{"formula": "rhombohedral CIn₄Cl₆O", "sg": "R3m", "xc": "r2SCAN+D3(BJ)-ATM", "remark": "doubtful", "hole conductivity effective mass (directional harmonic mean) [m_e]": 0.973}
{"formula": "triclinic In₆Te₃SeS₂", "sg": "P1", "xc": "r2SCAN+D3(BJ)", "hole conductivity effective mass (directional harmonic mean) [m_e]": 0.296, "highest Γ-point phonon frequency of the simulation cell [cm^-1]": 263.0, "mixing enthalpy with respect to Cm In₂TeSe and Cm In₂TeS [meV/atom]": -0.191}
{"formula": "monoclinic Cd₂Zn₂Se₃Te", "sg": "Pm", "xc": "r2SCAN", "hole conductivity effective mass (directional harmonic mean) [m_e]": 0.279}
{"formula": "monoclinic CsK₂In₂I₅", "sg": "C2/m", "xc": "r2SCAN", "hole conductivity effective mass (directional harmonic mean) [m_e]": 1.634, "shear modulus (VRH average) [GPa]": 5.48, "E_Hill [GPa]": 14.34, "highest Γ-point phonon frequency of the simulation cell [cm^-1]": 113.1, "mixing enthalpy with respect to C2/m Cs₃In₂I₅ and C2/m K₃In₂I₅ [meV/atom]": 3.794, "ν_H": 0.308}
{"formula": "tetragonal LaY₃O₄F₄", "sg": "I4mm", "xc": "SCAN+rVV10", "hole conductivity effective mass (directional harmonic mean) [m_e]": 2.385}
{"formula": "orthorhombic GaAlPSb", "sg": "Pmc2₁", "xc": "LDA", "remark": "doubtful: the gap is so narrow that the bands may be inverted", "hole conductivity effective mass (directional harmonic mean) [m_e]": 0.195}
{"formula": "tetragonal In₅NP₄", "sg": "I4̄", "xc": "MGGAC", "hole conductivity effective mass (directional harmonic mean) [m_e]": 0.228}
{"formula": "tetragonal CuAl₃As₂Se₂", "sg": "P4̄m2", "xc": "LDA", "hole conductivity effective mass (directional harmonic mean) [m_e]": 0.335}
{"formula": "TiSi3C4", "sg": "P-4m2", "xc": "AK13", "hole conductivity effective mass (directional harmonic mean) [m_e]": 0.710}
{"formula": "orthorhombic barium molybdate", "sg": "Cmcm", "xc": "HSE06", "remark": "doubtful", "hole conductivity effective mass (directional harmonic mean) [m_e]": 5.328}
{"formula": "monoclinic Au₂N₂C₂SO", "sg": "Pm", "xc": "rVV10", "remark": "doubtful", "hole conductivity effective mass (directional harmonic mean) [m_e]": 0.989}
{"formula": "triclinic ZrTi₃S₈", "sg": "P1", "xc": "GFN1-xTB (tight binding)", "hole conductivity effective mass (directional harmonic mean) [m_e]": 0.402, "shear modulus (VRH average) [GPa]": 29.34, "E_Hill [GPa]": 74.19, "highest Γ-point phonon frequency of the simulation cell [cm^-1]": 386.8, "mixing enthalpy with respect to P21/c TiS₂ and P21/c ZrS₂ [meV/atom]": -51.75, "ν_H": 0.265}
{"formula": "rhombohedral Na₂SnGeBr₆", "sg": "R3", "xc": "LDA", "hole conductivity effective mass (directional harmonic mean) [m_e]": 0.342}
{"formula": "orthorhombic CsRb₃Sr₂Ca₂As₄", "sg": "Fmm2", "xc": "rev-vdW-DF2", "hole conductivity effective mass (directional harmonic mean) [m_e]": 0.878, "mixing enthalpy with respect to P4̄m2 Rb₂SrCaAs₂ and P4̄m2 Cs₂SrCaAs₂ [meV/atom]": 1.781}
{"formula": "rhombohedral Pb₃SnSe₂Te₂", "sg": "R3m", "xc": "r2SCAN", "remark": "doubtful", "hole conductivity effective mass (directional harmonic mean) [m_e]": 0.118}
{"formula": "tetragonal Ti₄Pt₄In₂BiSb", "sg": "I4̄", "xc": "PBEsol", "hole conductivity effective mass (directional harmonic mean) [m_e]": 0.761, "shear modulus (VRH average) [GPa]": 52.34, "E_Hill [GPa]": 139.8, "highest Γ-point phonon frequency of the simulation cell [cm^-1]": 257.9, "mixing enthalpy with respect to I4̄2d Ti₂Pt₂InSb and I4̄2d Ti₂Pt₂InBi [meV/atom]": 0.698, "ν_H": 0.336}
{"formula": "orthorhombic KIn₃Br₄", "sg": "Cmmm", "xc": "r2SCAN", "remark": "doubtful", "hole conductivity effective mass (directional harmonic mean) [m_e]": 0.297}
{"formula": "In2GaAl2N5", "sg": "R3m", "xc": "PBEsol", "hole conductivity effective mass (directional harmonic mean) [m_e]": 0.357, "shear modulus (VRH average) [GPa]": 78.14, "E_Hill [GPa]": 202.5, "c11 [GPa]": 285.8, "c12 [GPa]": 104.3}
{"formula": "monoclinic TeSe₃O₈", "sg": "C2", "xc": "PBEsol", "remark": "doubtful", "hole conductivity effective mass (directional harmonic mean) [m_e]": 2.591}
{"formula": "cubic LiScAuAl", "sg": "F4̄3m", "xc": "r2SCAN", "hole conductivity effective mass (directional harmonic mean) [m_e]": 0.393}
{"formula": "tetragonal Cs₃RbSe₂", "sg": "P4̄m2", "xc": "PBEsol+D3(BJ)", "hole conductivity effective mass (directional harmonic mean) [m_e]": 2.004}
{"formula": "cubic Ra₂ZrTiO₆", "sg": "Fm3̄m", "xc": "PBEsol+U", "remark": "doubtful", "hole conductivity effective mass (directional harmonic mean) [m_e]": 1.297}
{"formula": "tetragonal Cs₂GeCl₂I₂", "sg": "I4/mmm", "xc": "TASK", "hole conductivity effective mass (directional harmonic mean) [m_e]": 0.386}
{"formula": "tetragonal GdOH", "sg": "P4/nmm", "xc": "PBEsol+SOC", "remark": "doubtful", "hole conductivity effective mass (directional harmonic mean) [m_e]": 0.841}